DFT results

## the Σ11 (441)/(-2-25)[1-10] asymmetric tilt grain boundary in fcc Ag
DFT (PBEsol) results
remark: the same calculation in r2SCAN missed its lab check; a lower structure may exist; may depend on the cell's size
grain boundary energy per unit area: 0.505 J m-2

## gas-phase dissociative ionization e⁻ + GaCl2(NHtBu) → GaCl(NHtBu)⁺ + Cl + 2 e⁻
PBE0-D3(BJ)//ωB97X-D3(BJ) results
remark: not checked against measurements
thermochemical threshold Eth(0 K): 11.18 eV